Computed values

Compound & Symmetry & Case & Method & Computed E_g^dir [eV] \\
\hline
KScSe2 & R-3m & (11-20) surface, 5.9 Å film & HISS & 2.619 \\
CsSnS3 & - & thin (110)-oriented layer, ca. 7 Å thick, outermost sulfur exchanged for oxygen & HISS & 3.629 \\